According to rev-vdW-DF2, N₂H₄(ad) on a Ru(0001) slab preloaded with 2.5 acac ligands per nm² (1.59 nm² cell, acac: acetylacetonate) has a total net Bader charge summed over the adsorbate atoms of 0.34 e, an adsorption-induced work function shift Δφ of -0.29 eV and a highest harmonic wavenumber of the adsorbate of 3343 cm^-1. At the DD-PBE0 on r2SCAN geometries level, an interstitial Ir solute atom in hydrogenated amorphous silicon carbonitride SiCN:H (39% H) (charge +1, Fermi level at mid-gap, mean over cells' lowest sites) (remark: not checked against measurements; the glass is a bond-switching model; the glass settled further in some cells) shows a solution energy relative to an isolated Ir atom of -4.43 eV. At the transition-state theory on rev-vdW-DF2//r2SCAN+rVV10 level, bis(ethylcyclopentadienyl)ruthenium adsorbed on a full inhibitor layer of (dimethylamino)trimethylsilane (bound by SiMe3(NMe2) + H* → SiC3H9* + C2H7N; 2.7 per nm²) on amorphous WO3 with 4.1 OH per nm² (a model of tungsten's native oxide) (1.46 nm² cell) (remark: not checked against measurements; one patch of a glass that a learned potential made; with estimated vibrations) shows a log10 k_des (k_des in s⁻¹) for desorption of the intact molecule at 150 °C of 12.3. According to r²SCAN, B on Si's site next to P on Si's site in α-quartz SiO2 [P3221] (charge 0, C1 symmetry) has an average B–O bond length over 3 bonds to the defect B of 1.375 Å, a minimum P-O bond distance at the defect site of 1.461 Å and a total magnetic moment (spin contribution) of 0 μ_B. According to ωB97X-D3(BJ), gaseous InMe(SiMe3) (name: methyl(trimethylsilyl)indium) has a Hirshfeld charge of the indium atom of 0.24 e, a methyl ligand Hirshfeld charge q(Me) of -0.21 e, a Hirshfeld charge on the trimethylsilyl ligand of -0.04 e, a Hirshfeld spin population on the In atom of 0.70, a net Hirshfeld spin population (α − β) on Me of 0.10 and a Hirshfeld spin population on the trimethylsilyl ligand of 0.20. According to transition-state theory on ωB97M-V//PBE0-D3(BJ), the gas-phase reaction Sn(dmamp)2 + H2O → Sn(OH)(dmamp) + Hdmamp (dmamp: 1-dimethylamino-2-methyl-2-propoxo) (remark: not checked against measurements; the saddle lies below the separated products; the barrier from the reactants' complex may be much higher) has a log10(k_obs/s⁻¹) under pseudo-first-order conditions, 100 Pa co-reactant, 200 °C of -2.5, a log10(k_obs/s⁻¹) under pseudo-first-order conditions, 100 Pa co-reactant, 300 °C of -1.7 and a log10(k_obs/s⁻¹) under pseudo-first-order conditions, 100 Pa co-reactant, 400 °C of -1.1. According to ωB97M-V//PBE0-D3(BJ), the gas-phase reaction Ge2H6 + NH3 → GeH2(GeH3)(NH2) + H2 (remark: not checked against measurements) has a ΔH_rxn at 298 K of 21.7 kJ/mol, a G(products) − G(reactants) at 298 K and 1 bar of 25 kJ/mol, a G(products) − G(reactants) at 500 K and 1 bar of 27 kJ/mol and a G(products) − G(reactants) at 700 K and 1 bar of 28 kJ/mol. According to CCSD(T)//ωB97X-D3(BJ), the process SeS₂(g) + e⁻ → SeS(g) + S⁺(g) + 2e⁻ (remark: not checked against measurements) has a thermochemical threshold Eth(0 K) of 12.57 eV.